Computed values

Compound; Symmetry; Method; Remark; ΔE_mix vs. I4/mcm Mn2B and I4/mcm Mn2C [meV per atom]
tetragonal Mn8B3C; #89; DFT (r2SCAN); doubtful: the cell and its end members may not have kept one structure; 41.75